Computed values

When Ru: the Ru(0001) surface with 4 N added, structure 89cac3 is calculated with PBEsol, the energy from the start is -2.55 eV.

We ran r2SCAN on orthorhombic CaPd5 (Cmmm) and found that its computed band gap is 0.00 eV.

When monoclinic Ba3Ir2Ga2 (C2/m) is calculated with r2SCAN, the formation energy is -0.44 eV/atom.

When TaIr3Sn5 (P3m1) is calculated with r2SCAN, the density is 11.90 g/cm³, the energy above competing phases is 29 meV/atom, the cohesive energy is 5.45 eV/atom and the states at Fermi level is 0.38 per eV per atom.

When GaAs: GaAs with 3 As added, in charge state −1, structure 42849e is calculated with PBEsol, the energy from the start is 0.48 eV.

We ran r2SCAN on KNdCuO3 (C2/m) (remark: 4f levels left out) and found that its computed band gap is 1.23 eV.

We ran r2SCAN+rVV10 on trigonal Na3Dy5Cl18 (P3) (remark: 4f moments left out) and found that its magnetic moment is 0.00 μB/atom.

We ran r2SCAN+rVV10 on monoclinic Ca2AlF7 (C2/m) and found that its formation energy is -4.10 eV/atom.